PBEsol on HSE06 geometries run on wurtzite GaN (P63mc), Zn on Ga's site next to a vacancy of N, charge +1, spin 1/2, about Cs symmetry, nucleus: Ga with 4 N at 1.93 to 1.98 Å, 3.07 Å from the atom with the most spin, mean of 2 alike (remark: this charge is never the stable one) finished: nuclear quadrupole coupling constant (NQCC) of gallium-69 = 9.94 MHz, net unpaired spin inside the atomic Voronoi polyhedron = 0.004 electrons
PBEsol on HSE06 geometries run on beta-gallia, complex formed by the H interstitial and Ga-site Be, charge +1, spin 1/2, on the Ga site with 4 O at a mean 1.84 Å, about C1 symmetry, nucleus: Ga with 4 O at 1.83 to 1.87 Å, 3.23 Å from the atom with the most spin finished: nuclear quadrupole coupling constant (NQCC) of gallium-69 = 20.6 MHz, net unpaired spin inside the atomic Voronoi polyhedron = -0.002 electrons